Calculated properties

We ran PBE on the neutral silicon vacancy (site 3 of 4) in tetragonal CGeSi14 (space group P-4m2) (32-atom cell, μ_i = μ_i(pure element)) (remark: doubtful: it includes the strain energy of another functional's geometry) and found that its formation energy is 2.92 eV.
When the neutral oxygen vacancy in rhombohedral ScAlO3 (space group R-3) (40-atom cell, μ_i = μ_i(pure element)) is calculated with LDA, the formation energy is 7.37 eV.
We ran r2SCAN on a neutral hydrogen interstitial in orthorhombic SrHfO3 (space group Pnma) (40-atom cell, μ_i = μ_i(pure element)) and found that its formation energy is 3.30 eV.
When a neutral nitrogen self-interstitial in cubic LiZnN (space group F-43m) (48-atom cell, μ_i = μ_i(pure element)) is calculated with MACE-MPA-0 (machine-learned potential), the formation energy is 2.43 eV.
We ran revTPSS on a neutral N vacancy (site 6 of 16) in Si9Ge3N16 (space group P1) (28-atom cell, from the pure elements) (remark: doubtful: it includes the strain energy of another functional's geometry) and found that its formation energy is 3.89 eV.
We ran PBEsol on a neutral platinum-on-palladium antisite defect (6-fold site) in monoclinic Ti3Pt2Pd3Si8 (space group Pm) (32-atom cell, μ_i = μ_i(pure element)) and found that its formation energy is -0.30 eV.
We ran LDA on a neutral arsenic-on-cobalt antisite defect in tetragonal LiCoAs (space group P4/nmm) (24-atom cell, μ_i = μ_i(pure element)) (remark: doubtful: it includes the strain energy of another functional's geometry) and found that its formation energy is 1.60 eV.
When a neutral oxygen interstitial in orthorhombic Hf3P2 (space group Pnma) (Hf-rich environment, 40 atoms per supercell) is calculated with MACE-MPA-0 (machine-learned potential), the formation energy is -4.44 eV.
When the neutral oxygen vacancy (next to 2 Ir and 1 W) in orthorhombic IrWO5 (space group Amm2) (28-atom cell, μ_i = μ_i(pure element)) is calculated with r2SCAN, the formation energy is 2.61 eV.
We ran PET-MAD-S 1.6 (machine-learned potential) on the neutral tellurium vacancy in rhombohedral PbSnSe2Te (space group R3m) (35-atom cell, μ_i = μ_i(pure element)) (remark: doubtful: it includes the strain energy of another functional's geometry) and found that its formation energy is 0.66 eV.
When the neutral copper vacancy in 2H delafossite CuInO2 (32-atom cell, μ_i = μ_i(pure element)) is calculated with PBEsol, the formation energy is 1.27 eV.
We ran r2SCAN+D3(BJ)-ATM on a neutral Te vacancy in a sheet of TiSTe (under +3% of biaxial strain in its plane, 36-atom cell, from the pure elements) (remark: doubtful: it includes the strain energy of another functional's geometry) and found that its formation energy is 1.53 eV.
When the neutral platinum vacancy in tetragonal YPtGa3 (space group I-4m2) (25-atom cell, μ_i = μ_i(pure element)) is calculated with r2SCAN, the formation energy is 1.96 eV.
We ran LDA on a neutral sulfur-on-tin antisite defect in trigonal TiSnS2Se2 (space group P3m1) (24-atom cell, μ_i = μ_i(pure element)) (remark: doubtful: it includes the strain energy of another functional's geometry) and found that its formation energy is 1.98 eV.
When a neutral fluorine interstitial in hexagonal InAlO3 (space group P63/mmc) (30-atom cell, μ_i = μ_i(pure element)) is calculated with PBE, the formation energy is -0.26 eV.
We ran PBEsol on a neutral hydrogen interstitial in trigonal BaCd2Sb2 (space group P-3m1) (30-atom cell, μ_i = μ_i(pure element)) and found that its formation energy is 0.93 eV.
We ran PET-OMat-S (machine-learned potential) on the neutral sulfur vacancy (next to 3 Sn) in monoclinic ordered Sn0.5Ge0.5S0.5Se0.5 (space group Pm) (32-atom cell, μ_i = μ_i(pure element)) (remark: doubtful: it includes the strain energy of another functional's geometry) and found that its formation energy is 1.90 eV.
When a neutral Ge vacancy in BaAlGe (space group P-6m2) (24-atom cell, from the pure elements) is calculated with PBE, the formation energy is 2.28 eV.
We ran PBE on a neutral Sb vacancy in InAlPSb (space group P3m1) (36-atom cell, from the pure elements) (remark: doubtful: it includes the strain energy of another functional's geometry) and found that its formation energy is 2.70 eV.
When the neutral fluorine vacancy in rhombohedral YLuSe2F2 (space group R-3m) (24-atom cell, μ_i = μ_i(pure element)) is calculated with PBE, the formation energy is 5.37 eV.
When the neutral iron vacancy (next to 8 Fe and 4 Pt) in tetragonal Fe12Pt3Pd (space group I4/mmm) (32-atom cell, μ_i = μ_i(pure element)) is calculated with PET-OMat-S (machine-learned potential), the formation energy is 1.38 eV.
When the neutral sulfur vacancy in a sheet of H2Al2SO3 (32-atom cell, μ_i = μ_i(pure element)) is calculated with PBEsol, the formation energy is 0.44 eV.
We ran SevenNet-0+D3(BJ) (machine-learned potential) on a neutral hydrogen interstitial in monoclinic HfO2 (O-rich environment, 24 atoms per supercell) and found that its formation energy is 1.49 eV.
We ran PBE on a neutral Mo vacancy in a sheet of TaMoSe4 (36-atom cell, from the pure elements) and found that its formation energy is 4.29 eV.